Computed values

formula  system  method  remark  segregation energy at the most stable site, relative to a substitutional site in bulk Ru (negative = favorable segregation) [eV]
cobalt at the (11-22)[1-100] symmetric tilt grain boundary in hcp ruthenium  A = 0.95 nm² per solute  PBEsol  the same calculation in r2SCAN missed its lab check  -0.10